Within r2SCAN+rVV10, one CO molecule in amorphous SiO2 network averaging 1/6 OH group per Si atom (model stoichiometry Si36O75H6) (static structure, most stable location in one simulation box, center-to-nearest-atom distance in undisturbed glass: 3.06 Å, shortest contact: C···H 2.16 Å) (remark: the glass is a bond-switching model) is found to have a net charge of the molecule from Bader analysis of 0.02 e, a bond length r of the molecule of 1.135 Å, a maximum displacement d_max of any glass atom of 0.96 Å and a glass strain energy of 0.11 eV.

One HCl molecule in glassy Si4O5N2 (transition state for passage through the bottleneck of one cell (ring of 6 Si, 1 N and 5 O), centred 1.93 Å from the nearest atom of the undeformed glass, tightest contact H to O at 2.25 Å) was studied in r2SCAN+rVV10 (remark: a learned potential made the glass; for the intact gas, which may also react with the glass), where its net charge of the molecule from Bader analysis equals 0.02 e, its bond length r of the molecule equals 1.280 Å, its maximum displacement d_max of any glass atom equals 0.67 Å and its glass strain energy equals 1.05 eV.

One H2 molecule in amorphous SiCN:H dielectric whose H atomic fraction is 21% (represented by Si46N32C26H28) (transition structure at the bottleneck site of one cell, centred 1.34 Å from the nearest atom of the original gas-free glass, encircled by 6 Si, 4 C and 2 N ring atoms, nearest contact hydrogen to hydrogen at 1.66 Å) was studied in r2SCAN+rVV10 (remark: the glass is a bond-switching model; for the intact gas, which may also react with the glass), where its net charge of the molecule from Bader analysis equals -0.05 e, its bond length r of the molecule equals 0.741 Å, its maximum displacement d_max of any glass atom equals 0.57 Å and its glass strain energy equals 0.48 eV.

Within r2SCAN+rVV10, one NH3 molecule in PSG with a cation fraction P/(P + Si) of 1/9 (model Si32P4O74) (single-cell bottleneck in a ring containing 8 silicon and 8 oxygen atoms, center-to-nearest-atom distance 1.89 Å in the pristine glass, closest approach 1.95 Å between H and O, evaluated at the transition state) (remark: the glass is a bond-switching model; a lower path may be missing) is found to have a net charge of the molecule from Bader analysis of 0.04 e, a maximum bond length in the molecule of 1.021 Å, a maximum displacement d_max of any glass atom of 0.80 Å and a glass strain energy of 1.11 eV.

Within r2SCAN+rVV10, one CO molecule in a-Si:H supercell of composition H12Si108 (hydrogen atomic fraction 10%) (static structure, most stable location in one simulation box, center-to-nearest-atom distance in undisturbed glass: 2.21 Å, shortest contact: C···H 2.39 Å) (remark: a learned potential made the glass; for the intact gas, which may also react with the glass) is found to have a net charge of the molecule from Bader analysis of -0.11 e, a bond length r of the molecule of 1.143 Å, a maximum displacement d_max of any glass atom of 0.26 Å and a glass strain energy of 0.08 eV.

One HF molecule in glassy SiO2 (single-cell bottleneck in a ring containing 9 silicon and 9 oxygen atoms, center-to-nearest-atom distance 2.19 Å in the pristine glass, closest approach 1.76 Å between H and O, evaluated at the transition state) was studied in r2SCAN+rVV10 (remark: a learned potential made the glass), where its net charge of the molecule from Bader analysis equals -0.04 e, its bond length r of the molecule equals 0.947 Å, its maximum displacement d_max of any glass atom equals 0.29 Å and its glass strain energy equals 0.27 eV.

Within r2SCAN+rVV10, one HCl molecule in OSG (SiCOH) with two methyl groups per three Si atoms (modeled as Si27C18O45H54) (guest at the saddle point, in the migration bottleneck of one glass model, centred 1.96 Å from the nearest atom before gas insertion, tightest contact H to O 1.91 Å) (remark: the glass is a bond-switching model; a lower path may be missing) is found to have a net charge of the molecule from Bader analysis of -0.02 e, a bond length r of the molecule of 1.297 Å, a maximum displacement d_max of any glass atom of 0.82 Å and a glass strain energy of 0.17 eV.

One CH4 molecule in Si28B24N54C8H10 model of amorphous SiBCN with 8 at.% hydrogen (at rest in the lowest-energy site of one cell, centered 2.42 Å from the nearest atom of the pristine glass, shortest H–H contact 2.20 Å) was studied in r2SCAN+rVV10 (remark: the glass is a bond-switching model; for the intact gas, which may also react with the glass), where its net charge of the molecule from Bader analysis equals -0.02 e, its maximum bond length in the molecule equals 1.095 Å, its maximum displacement d_max of any glass atom equals 0.07 Å and its glass strain energy equals 0.00 eV.

Within r2SCAN+rVV10, one Cl2 molecule in BPSG dielectric containing three boron and two phosphorus atoms per 14 silicon atoms (represented by Si28B6P4O75) (static structure, most stable location in one simulation box, center-to-nearest-atom distance in undisturbed glass: 2.91 Å, shortest contact: Cl···O 2.66 Å) (remark: the glass is a bond-switching model) is found to have a net charge of the molecule from Bader analysis of -0.02 e, a bond length r of the molecule of 1.990 Å, a maximum displacement d_max of any glass atom of 0.15 Å and a glass strain energy of 0.06 eV.

Within r2SCAN+rVV10, one triplet O2 molecule in glassy Si2N2O (guest at the saddle point, in the migration bottleneck of one glass model, centred 1.54 Å from the nearest atom before gas insertion, tightest contact O to N 2.22 Å) (remark: a learned potential made the glass; the search can miss sites where the gas takes an electron or reacts; for the intact gas, which may also react with the glass; the gas reacts beyond the saddle) is found to have a net charge of the molecule from Bader analysis of -0.26 e, an on-molecule spin as a fraction of the free-molecule spin (S/S_free) of 0.85, a bond length r of the molecule of 1.248 Å, a maximum displacement d_max of any glass atom of 0.72 Å and a glass strain energy of 1.52 eV.

Within r2SCAN+rVV10, one N2 molecule in amorphous SiCN:H dielectric whose H atomic fraction is 39% (represented by Si36N22C28H54) (guest at the saddle point, in the migration bottleneck of one glass model, centred 1.94 Å from the nearest atom before gas insertion, tightest contact N to H 2.20 Å) (remark: the glass is a bond-switching model; a lower path may be missing) is found to have a net charge of the molecule from Bader analysis of -0.04 e, a bond length r of the molecule of 1.112 Å, a maximum displacement d_max of any glass atom of 0.81 Å and a glass strain energy of 0.30 eV.

One H2O molecule in glassy Zr2Al2O7 (static structure, most stable location in one simulation box, center-to-nearest-atom distance in undisturbed glass: 2.06 Å, shortest contact: H···O 1.32 Å) was studied in r2SCAN+rVV10 (remark: a learned potential made the glass; bonds of the glass change; for the intact gas, which may also react with the glass), where its net charge of the molecule from Bader analysis equals -0.05 e, its maximum bond length in the molecule equals 1.098 Å, its maximum displacement d_max of any glass atom equals 0.65 Å and its glass strain energy equals 0.68 eV.

Within r2SCAN+rVV10, one triplet O2 molecule in a-C:H (36 at.% H, C96H54) (static structure, most stable location in one simulation box, center-to-nearest-atom distance in undisturbed glass: 2.63 Å, shortest contact: O···H 2.55 Å) (remark: the glass is a bond-switching model; the search can miss sites where the gas takes an electron or reacts; another electronic state may be lower) is found to have a net charge of the molecule from Bader analysis of -0.06 e, an on-molecule spin as a fraction of the free-molecule spin (S/S_free) of 0.98, a bond length r of the molecule of 1.231 Å, a maximum displacement d_max of any glass atom of 0.04 Å and a glass strain energy of 0.00 eV.

Within r2SCAN+rVV10, one NO molecule in amorphous hydrogenated silicon carbide (a-SiC:H) containing 42 at.% hydrogen (Si40C44H60 model) (TS structure at one cell's bottleneck, ring: 9 Si and 9 C, center to nearest atom of undisturbed glass: 1.84 Å, shortest contact: N–H 1.84 Å) (remark: the glass is a bond-switching model; the search can miss sites where the gas takes an electron or reacts; for the intact gas, which may also react with the glass) is found to have a net charge of the molecule from Bader analysis of -0.21 e, an on-molecule spin as a fraction of the free-molecule spin (S/S_free) of 0.94, a bond length r of the molecule of 1.182 Å, a maximum displacement d_max of any glass atom of 0.90 Å and a glass strain energy of 0.58 eV.

Within r2SCAN+rVV10, one H2 molecule in glassy Nb2O5 (static structure, most stable location in one simulation box, center-to-nearest-atom distance in undisturbed glass: 2.43 Å, shortest contact: H···O 2.16 Å) (remark: a learned potential made the glass) is found to have a net charge of the molecule from Bader analysis of 0.02 e, a bond length r of the molecule of 0.754 Å, a maximum displacement d_max of any glass atom of 0.11 Å and a glass strain energy of 0.05 eV.

Within r2SCAN+rVV10, one H2 molecule in amorphous SiOₓ with x = 1.5 (modelled as Si44O66) (at one cell's lowest site, centred 2.84 Å from the nearest atom of the undisturbed glass, closest contact H to O 2.54 Å, at rest) (remark: the glass is a bond-switching model) is found to have a net charge of the molecule from Bader analysis of 0.00 e, a bond length r of the molecule of 0.747 Å, a maximum displacement d_max of any glass atom of 0.05 Å and a glass strain energy of 0.00 eV.

One H2 molecule in amorphous Si3N4 (at one cell's bottleneck, centred 1.76 Å from the nearest atom of the undisturbed glass, closest contact H to N 1.89 Å, at the transition state) was studied in r2SCAN+rVV10 (remark: a learned potential made the glass; for the intact gas, which may also react with the glass; the gas reacts beyond the saddle), where its net charge of the molecule from Bader analysis equals -0.09 e, its bond length r of the molecule equals 0.745 Å, its maximum displacement d_max of any glass atom equals 0.30 Å and its glass strain energy equals 0.44 eV.

Within r2SCAN+rVV10, one H2O molecule in amorphous SiOCN with 11% H (modelled as Si40O40N18C10H14) (at one cell's bottleneck, in a ring of 10 Si, 3 C, 2 N and 5 O atoms, centred 2.29 Å from the nearest atom of the undisturbed glass, closest contact H to O 1.59 Å, at the transition state) (remark: the glass is a bond-switching model; for the intact gas, which may also react with the glass) is found to have a net charge of the molecule from Bader analysis of -0.03 e, a maximum bond length in the molecule of 0.972 Å, a maximum displacement d_max of any glass atom of 0.17 Å and a glass strain energy of 0.23 eV.

Within r2SCAN+rVV10, one H2 molecule in amorphous AlN (at one cell's lowest site, centred 1.98 Å from the nearest atom of the undisturbed glass, closest contact H to Al 1.95 Å, at rest) (remark: a learned potential made the glass; for the intact gas, which may also react with the glass) is found to have a net charge of the molecule from Bader analysis of -0.11 e, a bond length r of the molecule of 0.761 Å, a maximum displacement d_max of any glass atom of 0.09 Å and a glass strain energy of 0.06 eV.

Within r2SCAN+rVV10, one NH3 molecule in amorphous BN with sp² bonding (static structure, most stable location in one simulation box, center-to-nearest-atom distance in undisturbed glass: 2.03 Å, shortest contact: N···B 1.53 Å) (remark: the glass is a bond-switching model; bonds of the glass change; for the intact gas, which may also react with the glass) is found to have a net charge of the molecule from Bader analysis of -0.01 e, a maximum bond length in the molecule of 1.040 Å, a maximum displacement d_max of any glass atom of 1.33 Å, a glass strain energy of 1.26 eV and a residual strain energy after gas removal of 0.38 eV.

Within r2SCAN+rVV10, one CO2 molecule in CH2-bridged OSG (SiCOH) with CH2 at 25% of the bridging sites (modeled as Si32C16O48H32) (static structure, most stable location in one simulation box, center-to-nearest-atom distance in undisturbed glass: 3.02 Å, shortest contact: O···H 2.64 Å) (remark: the glass is a bond-switching model) is found to have a net charge of the molecule from Bader analysis of -0.02 e, a maximum bond length in the molecule of 1.169 Å, a maximum displacement d_max of any glass atom of 0.08 Å and a glass strain energy of 0.00 eV.

One CH4 molecule in silicon oxycarbide (amorphous, 9 at% C, 0 at% H, model formula Si42C10O64) (single-cell bottleneck in a ring containing 7 silicon and 7 oxygen atoms, center-to-nearest-atom distance 2.31 Å in the pristine glass, closest approach 2.12 Å between H and O, evaluated at the transition state) was studied in r2SCAN+rVV10 (remark: the glass is a bond-switching model), where its net charge of the molecule from Bader analysis equals 0.00 e, its maximum bond length in the molecule equals 1.087 Å, its maximum displacement d_max of any glass atom equals 0.32 Å and its glass strain energy equals 0.47 eV.

One H2O molecule in amorphous Si36F8O68 representing fluorosilicate glass (SiOF) with 7 at.% F (single-cell bottleneck in a ring containing 7 silicon and 7 oxygen atoms, center-to-nearest-atom distance 2.08 Å in the pristine glass, closest approach 2.17 Å between H and O, evaluated at the transition state) was studied in r2SCAN+rVV10 (remark: the glass is a bond-switching model; one of the path's saddles is unconfirmed, so the barrier may be too low), where its net charge of the molecule from Bader analysis equals 0.00 e, its maximum bond length in the molecule equals 0.968 Å, its maximum displacement d_max of any glass atom equals 0.65 Å and its glass strain energy equals 0.35 eV.

Within r2SCAN+rVV10, one H2 molecule in amorphous GeS2 (at one cell's bottleneck, centred 2.47 Å from the nearest atom of the undisturbed glass, closest contact H to S 2.48 Å, at the transition state) (remark: a learned potential made the glass) is found to have a net charge of the molecule from Bader analysis of -0.02 e, a bond length r of the molecule of 0.746 Å, a maximum displacement d_max of any glass atom of 0.40 Å and a glass strain energy of 0.12 eV.